According to M06, Ga2ZnSiN4 [I-42m] (keeping the ZnIn2SiN4 lattice) has a calculated minimum direct band gap of 3.256 eV.

At the DD-PBE0 level, InLaO3 [P63/mmc] ([11-20] axis strained uniaxially by -3%) shows a calculated minimum direct band gap of 4.590 eV.